Calculated properties

[r2SCAN+rVV10] rhombohedral Bi4Sb3Te [R3m]: average volume per atom = 32.1 Å³/atom
[DFT-PBEsol] trigonal V2C (divanadium carbide) [P-3m1]: resistivity of a square wire of width 8 nm at 300 K = 53.2 micro-ohm cm